Simulation summary

Within PBEsol, a (100) film of ZrTiO<sub>4</sub> (about 10 Å thick) is found to have an ionization potential of 6.4 eV. Within MACE-MPA-0 (machine-learned potential), C substituting for N (site 3 of 8) in Si5GeN8 (Pm) (1 in 16) is found to have a substitution energy of 2.6 eV. Within PBEsol, a W-for-Ti substitution in TiMoN<sub>2</sub> (P-6m2, no. 187) (1 in 9) is found to have a density of states within about 0.4 eV of the Fermi level of 0.473 states/eV per atom. Li3InGa (R3m) was studied in PET-OMAD-S (machine-learned potential), where its shear modulus (Hill average) equals 25.35 GPa, its Young's modulus (Hill average) equals 61.41 GPa, its elastic constant C11 equals 86.31 GPa, its elastic constant C12 equals 17.60 GPa, its elastic constant C13 equals 6.61 GPa and its elastic constant C33 equals 85.10 GPa. The (11-20) surface of Ga2PSb (P3m1) (6.1 Å film) was studied in PBE, where its ionization potential equals 4.9 eV. A sheet of TaSe<sub>2</sub> was studied in optB88-vdW (remark: doubtful), where its density of states within about 0.4 eV of the Fermi level equals 0.662 states/eV per atom. TiTaSi4 (C2) was studied in r2SCAN, where its density of states within about 0.4 eV of the Fermi level equals 0.377 states/eV per atom. Within PBE, a N-for-O substitution (next to 2 Si) in TiSi<sub>2</sub>O<sub>6</sub> (C222, no. 21) (16.7% N) is found to have a net spin moment of the cell of 1 μB and a largest spin moment on one atom of 0.279 μB. A (11-20) slab of Si<sub>2</sub>CGe (P3m1, no. 156) (3.4 Å film) was studied in PBE (remark: doubtful: it includes the strain energy of another functional's geometry), where its surface energy equals 0.4 J/m². Within GLLB-SC, a sheet of MoSSe is found to have a hole mass (harmonic mean over directions) of 0.565 m_e. Within PBEsol, a neutral oxygen-site vacancy (site 1 of 2) in Sr2TiMoO6 (I4/m) (30 atoms/cell) is found to have a mean outward shift of the defect site's first shell of neighbours of 0.008 Å and a largest shift of a host atom of 0.088 Å. In<sub>2</sub>AlGaO<sub>6</sub> (R3, no. 146) was studied in MACE-MPA-0+D3(BJ) (machine-learned potential), where its shear modulus (Hill average) equals 84.50 GPa, its Young's modulus (Hill average) equals 218.2 GPa, its highest zone-centre vibration of the computed cell equals 648.6 cm⁻¹, its energy of mixing from InGaO3 and InAlO3 in the R3c structure equals 2.505 meV/atom, its Poisson's ratio (Hill average) equals 0.291 and its longitudinal speed of sound in a polycrystal equals 6.638 km/s.